Calculated properties

- Ga0.891Al0.109As in No. 216, random solid solution: r2SCAN mixing energy 1.3 meV/atom, interaction parameter 0.027 eV per shared site, density 5.10 g/cm³, volume above Vegard's law 0.0 %
- Lu0.2Sc1.8Si2O7 in No. 12, random solid solution: r2SCAN mixing energy 1.3 meV/atom, interaction parameter 0.077 eV per shared site, density 3.70 g/cm³, volume above Vegard's law -0.1 %